Calculated properties

SiC (P6<sub>3</sub>mc), N dopant on the Si sublattice at the C core of the 90° Shockley partial on the basal plane, 4H polytype, Burgers vector 1/3⟨1-100⟩, line along ⟨11-20⟩, glide plane (0001), core structure: glide set, with the single-period reconstruction, one defect per 12.3 Å of line; r2SCAN meta-GGA; distance from N to its nearest atom (at the core, charge +1) 1.33 Å; Löwdin charge of N (at the core, charge +1) -0.26 e; Hirshfeld moment of N (at the core, charge +1) 0.01 μB; distance of its best site from the core's centre (charge +1) 1.7 Å; excess Voronoi volume of its best site in the clean core (charge +1) 2.1 %
C (Fd-3m), N substituting for C at the 90° Shockley partial, Burgers vector 1/6⟨112⟩, line along ⟨110⟩, glide plane (111), core structure: glide set, with the double-period reconstruction, one defect per 10.1 Å of line; r2SCAN meta-GGA; distance from N to its nearest atom (in the bulk, charge +1) 1.56 Å; Löwdin charge of N (in the bulk, charge +1) 0.00 e